A Zr-for-vanadium substitution in CV2 (P-3m1) (1/18 substitution) was studied in MACE-MPA-0 (machine-learned potential), where its substitution energy equals 0.6 eV. Au substituting for Mg in MgCdS2 (P-4m2) (1 in 8) was studied in PBEsol, where its substitution energy equals 4.0 eV. A Ga-for-Sn substitution in Hf4SnC2Bi (P-6m2) (1/4 substitution) was studied in PBEsol (remark: doubtful), where its substitution energy equals 0.1 eV. A Mg-for-In substitution (next to 4 Sb) in InAlPSb (R3m) (1/8 substitution) was studied in PBEsol, where its substitution energy equals -0.6 eV. A Si-for-Ga substitution (8-fold site) in MgCo4Ga3 (R-3m) (1/12 substitution) was studied in r2SCAN, where its substitution energy equals -0.7 eV. Within HSE06+D3(BJ), a W-for-Se substitution (site 1 of 3) in HfSe3 (P21/m) (1/24 substitution) (remark: doubtful) is found to have a substitution energy of 2.3 eV. Within r2SCAN+D3(BJ)-ATM+SOC, a Cu-for-Mo substitution in A15 Mo3Sn (1/24 substitution) is found to have a substitution energy of 1.4 eV. Within PET-OMAD-S (machine-learned potential), a Cl-for-S substitution (site 4 of 4) in In3GaS4Te2 (Cm) (1/12 substitution) is found to have a substitution energy of -0.2 eV.